Calculations on FePd₂Ni₆ intermetallic in C2/m, monoclinic with EAM (force field) yield a bulk modulus of 151 GPa.

With SevenNet-l3i5 (machine-learned potential), we obtain for GdPd2In3 in P6/mmm a bulk modulus of 94 GPa.